Computed values

At the r²SCAN level, an In atom (bonded to 5 O; 3.24 Å from the defect) at an O vacancy holding one H (charge +1; as H on metal; the missing O was bonded to 1 In and 2 Ga; nearest metals Ga at 1.8 Å, Ga at 2.0 Å, In at 2.5 Å, In at 3.2 Å and Zn at 3.2 Å) in amorphous InGaZnO4 (cooled at 270 K/ps) (remark: not checked against measurements; a learned potential made the glass; includes a lasting rearrangement of the glass; without the cell's charged background, about 0.2 eV higher per unit of positive charge; with the core hole its sign may differ) shows an initial-state ΔBE(In 1s) vs. the In mean in the defect-free film of 0.32 eV and an initial-state In 1s core-level shift (CLS) from the same atom's binding energy in the pristine structure of 0.16 eV.